DFT results

- MgSi2O5(001) [#63], 19.2 Å thick film: DFT-PBEsol γ_surf 1.03 J m-2